Q: What does r²SCAN give for IrO2 [No. 136] (rutile-type, [001] shear of (010) planes, otherwise stress-free) (remark: this method missed its lab check; another distortion may set in much earlier; run without spin, though a magnetic state lies lower at the highest stress)?
A: The theoretical strength as a fraction of the shear modulus (τth/μ) is 0.338.